Calculated properties

We ran transition-state theory on rev-vdW-DF2//r²SCAN+rVV10 on the reaction C3H9OSi* + H* → C3H10OSi at a full inhibitor layer of hexamethyldisilazane (bound by SiMe3(NHSiMe3) + H* → SiC3H9* + SiC3H11N; 2.8 per nm²) on a-SiO2 (4.1 OH/nm²) (in-plane cell area 1.45 nm²) (remark: r2SCAN+rVV10 missed its lab check on layers' densities and losses; a lower path may exist; an unconfirmed saddle; one patch of a glass that a learned potential made; the loss may only thin the layer; the slab has a lower form; with estimated vibrations) and found that its log10 of the net rate per site in s⁻¹ at 150 °C, ignoring competing reactions is -3.7, its log10 of the net rate per site in s⁻¹ at 250 °C, ignoring competing reactions is -0.4, its log10 of the net rate per site in s⁻¹ at 350 °C, ignoring competing reactions is 1.8 and its log10 of the net rate per site in s⁻¹ at 450 °C, ignoring competing reactions is 3.4.
We ran transition-state theory on r²SCAN+rVV10 on the reaction Hf(NEtMe)4 → Hf(NEtMe)3* + NEtMe* (Hf(NEtMe)4 = tetrakis(ethylmethylamido)hafnium) at a full inhibitor layer of butylphosphonic acid (bound by BuPO3H2 → PC4H10O3* + ½ H2; 5.7 per nm²) on Ru (0001), bare (1.57 nm² surface unit cell, gas-phase pressure of 10 Pa) (remark: not checked against measurements; a surface atom is drawn up, over an unknown barrier; from a constrained structure, not a true saddle; the final products' energy is unknown; the reference layer relaxed to a lower form; the top may be a constrained point on the way into the layer; with estimated vibrations) and found that its log10 of the net rate per site in s⁻¹ at 150 °C, ignoring competing reactions is -84.6, its log10 of the net rate per site in s⁻¹ at 250 °C, ignoring competing reactions is -69.7 and its log10 of the net rate per site in s⁻¹ at 350 °C, ignoring competing reactions is -59.6.
When Te on the O site in monoclinic ZrO2 (on O bonded to 3 Zr at 2.09 Å on average, magnetization 1 μB per cell at charge +1 and 0 μB per cell at charge 0) is calculated with HSE06 (remark: it has rearranged away from the named sites; one charge is never the lowest (negative U); such barriers missed their lab check, and real ones can be far lower), the classical electron trapping barrier from configuration-coordinate potential energy curves, defect charge +1 before capture is 0.51 eV and the Marcus barrier for electron capture in charge state +1 is 0.62 eV.
When the reaction MoCl5 → MoCl4* + Cl* at a full inhibitor layer of bis(dimethylamino)dimethylsilane (bound by SiMe2(NMe2)2 → SiC4H12N* + C2H6N*; 1.3 per nm²), less one molecule per cell, on W (110), bare (in-plane cell area 1.48 nm²) is calculated with r²SCAN+rVV10 (remark: not checked against measurements), the ETS − E(separated reactants) is -6.18 eV, the reaction barrier from the adsorbed state is 0.44 eV, the ΔETS = ETS(with inhibitor) − ETS(without inhibitor), best site on each surface is 0.58 eV and the reaction energy before product desorption, relative to the separated reactants is -6.50 eV.
When La substituting for W in free-standing monolayer 2H-WS2 is calculated with dielectric-dependent range-separated hybrid r²SCAN (remark: such values missed their lab check), the double acceptor level (-/2-) above Ev is 2.35 eV, the double acceptor level (-/2-) below Ec is 0.57 eV and the CTL (-1/-2) w.r.t. vacuum is -4.08 eV.
When the gas-phase reaction SiMe3(OtBu) → SiMe2(OtBu) + Me is calculated with CCSD(T)//PBE0-D3(BJ), the reaction enthalpy for bond cleavage at 298 K is 386.3 kJ/mol.
We ran ωB97X-D3(BJ) on gaseous Hf(CH2Ph)Cl3⁻ (doublet, rearranged, anion of: (benzyl)trichlorohafnium) and found that its Hf Hirshfeld charge is 0.52 e, its lowest Cl Hirshfeld atomic charge is -0.32 e, its highest Hirshfeld charge on any Cl atom is -0.27 e, its Hirshfeld spin density on Hf is 0.34, its lowest spin population on an individual chlorine atom from Hirshfeld analysis is 0.02 and its highest Hirshfeld-partitioned spin population at a single Cl center is 0.03.
When Ru on the Ti site in tetragonal perovskite BaTiO3 is calculated with r²SCAN (remark: the perfect host is probably unstable at 0 K), the d_min(Ru–O), q = +1 is 1.90 Å, the Ru dopant offset from the lattice site at q = +1 is 0.11 Å, the d_min(Ru–O), q = 0 is 1.94 Å, the Ru dopant offset from the lattice site at q = 0 is 0.11 Å, the d_min(Ru–O), q = -1 is 2.04 Å and the Ru dopant offset from the lattice site at q = -1 is 0.12 Å.
When an ordered monolayer of the thiol C8H18S (R-SH → RS* + H*, R = octyl, H* on a surface anion) on anatase-type TiO2 with a clean exposed (101) plane (coverage 2.58 molecules nm⁻², 1 per surface cell) is calculated with r²SCAN+rVV10 on rev-vdW-DF2 geometries (remark: this kind of calculation missed its lab check; such changes were mostly too negative; protons moved, so the layer isn't quite the equation's product), the coating-induced vacuum level shift without band bending is -1.32 eV.
We ran r²SCAN+rVV10 on acetylacetone (enol) adsorbed on hydroxylated monoclinic HfO2(001), with 7.6 bridging OH per nm² (molecular adsorption, coverage 0.95 nm⁻²) (remark: not checked against measurements; at best metastable, as a reacted form is lower in r2SCAN+rVV10) and found that its Ead (negative values indicate attraction to the surface) is -1.21 eV.
When diffusion of the Si vacancy along the metastable form of the coincidence interface of Si-terminated NiSi2(111) with N-terminated TiN(111) (matched at 7:12 surface cells, rotated by 10.9°, TiN strained by -2.8% and -2.8%) is calculated with PBEsol (remark: the same calculation in r2SCAN missed its lab check; an idealized interface; the clean interface may be only metastable), the migration energy along [-101] is 1.75 eV, the migration energy along [1-21] is 1.75 eV, the lowest activation energy for migration along the boundary minus that in the bulk is 0.50 eV and the migration barrier in the easiest direction minus the bulk's, plus the segregation energy is 0.38 eV.
We ran PBE0-D3(BJ)/SMD//B3LYP-D4 on the aqueous cleavage of the Si-O bond of Si(CH3)3-OSi(OH)3 (a cluster model of a silylated oxide or low-k film) by water (helped by H2PO4⁻) (3 more waters included explicitly, 1 mol dm⁻³ etchant, proceeds directly with no adduct) (remark: this method missed its lab check) and found that its G(reactant complex) − G(separated reactants) at 25 °C is -5.5 kJ/mol, its relative free energy of the TS (Si-O formation, Si-O cleavage and 4 H transfers, separated reactants = 0, 25 °C) is 106.4 kJ/mol and its Gibbs free energy of the product complex relative to the separated reactants at 25 °C is 5.1 kJ/mol.
When a normal Si-Si bond near the interface between SiO2 and Si0.75Ge0.25(001) strained to the Si lattice constant (1.6 Å into the Si0.75Ge0.25 from interface 1, total charge +1, reaction: Si-H-Si → Si-Si + H on a nearby anion) is calculated with r²SCAN + harmonic transition-state theory (remark: one path at one site in one model; only H's modes are counted; no tunnelling; not checked against measurements), the forward H/D kinetic isotope effect at 125 °C is 2.2 and the forward H/D kinetic isotope effect at 400 °C is 1.7.
We ran r²SCAN-D4//ωB97X-D3(BJ) on the gas-phase dissociative ionization e⁻ + GaMe3(PMe3) → GaMe2(PMe3)⁺ + CH3 + 2 e⁻ (remark: not checked against measurements) and found that its thermochemical reaction threshold ΔE(0 K) is 7.68 eV.
We ran ωB97X-D3(BJ) on gaseous BH2(SiMe3)⁺ (doublet, rearranged, cation of: (trimethylsilyl)borane) and found that its zero-point energy EZP is 3.595 eV.
When the band of the O-H stretch of hydrogen-bonded OH bonded to Ge (one mode per cell) at the reacting site after the step O-H* + Hf(NMe2)4 → O-Hf(NMe2)3* + HNMe2 on (OH + H)/Ge(100)-(2×1) with one pair on every dimer and all pairs oriented alike along the row (1.3 nm² per periodic cell) is calculated with r²SCAN+rVV10 (remark: the product may have lower forms), the harmonic frequency is 3128 cm^-1 and the ν̃_harm with H replaced by ²H is 2286 cm^-1.